Computed values

r2SCAN + spin-orbit coupling run on FeNb4Ge (space group P4/mcc) finished: anisotropy constant K = 0.11 MJ/m³, magnetic anisotropy energy (MAE) = 0.067 meV per magnetic atom
r2SCAN with HSE06 band edges run on Bi2CaO4 (space group C2/m), native oxygen interstitial (O_i) finished: ZPL energy for electron capture by the 0 charge state = 1.48 eV, Franck–Condon shift for electron capture at charge 0 = 0.65 eV, mean energy of the phonons coupled to electron capture by a center of charge 0 = 56 meV, lower bound on the Huang–Rhys factor S for electron capture in charge state 0 = 11.6, classical CC-diagram barrier to nonradiative electron trapping by a defect of charge 0 = 0.26 eV, luminescence band maximum for radiative capture of an electron by the defect with charge 0 = 0.83 eV
r2SCAN + spin-orbit coupling run on VSnCdF6 (space group P-31c) finished: magnetic anisotropy energy (MAE) = 0.0064 meV per magnetic atom
r²SCAN run on AlCu2IrSc4 (space group R-3m) finished: electric field gradient (EFG) V_zz at iridium nuclei = 2.07 ×10²¹ V/m², EFG asymmetry parameter η at the Ir site = 0.00, absolute value of the nuclear quadrupole coupling constant of iridium = 40.8 MHz, highest ν_NQR(Ir) = 20.4 MHz
r2SCAN+rVV10 run on chalcopyrite MgSnAs2 (space group I-42d) finished: √⟨u²⟩ per Cartesian component for Mg at 298 K = 0.122 Å, √⟨u²⟩ per Cartesian component for Sn at 298 K = 0.105 Å, √⟨u²⟩ per Cartesian component for As at 298 K = 0.107 Å
r²SCAN run on interface between ReZr and amorphous SiO2 (remark: a learned potential made the glass) finished: unrelaxed work of separation = 2.641 J m⁻²
r²SCAN run on Ga2PtPdCa (space group P4/nmm) finished: electric field gradient (EFG) V_zz at platinum nuclei = -7.95 ×10²¹ V/m², EFG asymmetry parameter η at the Pt site = 0.00
r²SCAN run on Ba2IrPdGe (space group P4/nmm), 193Ir Mössbauer spectrum finished: quadrupole splitting ΔE_Q of Ir = 0.11 mm/s, electric field gradient (EFG) V_zz at iridium nuclei = 0.73 ×10²¹ V/m², EFG asymmetry parameter η at the Ir site = 0.00
r²SCAN run on ordered IrIn0.5Ga0.5 (space group P4/mmm), Ir-193 Moessbauer spectrometry finished: quadrupole splitting ΔE_Q of Ir = 1.37 mm/s, electric field gradient (EFG) V_zz at iridium nuclei = 8.88 ×10²¹ V/m², EFG asymmetry parameter η at the Ir site = 0.00
r2SCAN + spin-orbit coupling run on Sc2Fe3Ga4 (space group Fmmm) finished: m_orb(Sc) for M ∥ b = -0.007 μB
r2SCAN+U shifted to the HSE06 gap run on CaLaV2O6 (space group Pm) finished: direct-transition absorption coefficient α(589 nm) = 44 per μm
r2SCAN+U shifted to the HSE06 gap run on FeCoMgO4 (space group P4_122) finished: direct-transition absorption onset at α = 1 × 10⁴ cm⁻¹ = 3.66 eV, theoretical absorption threshold measured from the band-gap energy = 0.13 eV, direct-transition absorption onset at α = 10 × 10⁴ cm⁻¹ = 3.94 eV, direct-transition absorption coefficient α(589 nm) = 0.00 per μm, limiting efficiency of a 0.5-micrometre-thick solar cell based on the direct absorption spectrum = 0.7 %
r²SCAN run on Sn2Al3PtMg3 (space group P-62m) finished: electric field gradient (EFG) V_zz at platinum nuclei = 1.87 ×10²¹ V/m², EFG asymmetry parameter η at the Pt site = 0.00
r2SCAN with HSE06 band edges run on epsilon-bismuth oxide, iron substitutional on bismuth (FeBi), optimal growth conditions for forming the defect finished: charge-state +2 formation energy (E_F at the VB maximum) = -0.78 eV, charge-state +1 formation energy (E_F at the VB maximum) = 0.15 eV
r²SCAN run on Sm0.767Hf0.233N (space group Fm-3m), randomly mixed alloy finished: heat of formation = -1.8 eV per atom
r²SCAN run on Y3Pd2Pt (space group P21/m) finished: electric field gradient (EFG) V_zz at platinum nuclei = -17.6 ×10²¹ V/m², EFG asymmetry parameter η at the Pt site = 0.74